{"formula": "Y3Sc2InN6", "sg": "P3m1", "case": "point defect Hf_Y (site 3 of 3), site fraction 1/9", "xc": "GGA-PBEsol", "substitution energy [eV]": -0.71}
{"formula": "vanadium disilicide", "sg": "P3112", "case": "point defect As_Si, site fraction 1/18", "xc": "MACE-MPA-0 (machine-learned potential)", "substitution energy [eV]": 0.83}